DFT results

WC gives orthorhombic ZrNb₃Ti₂Ge₄ (Amm2, no. 38) (remark: doubtful: it includes the strain energy of another functional's geometry) an energy of mixing ΔE_mix (reference states: Zr₂TiGe₂ and Nb₂TiGe₂, both in space group P4/mbm) of -1.522 meV atom⁻¹.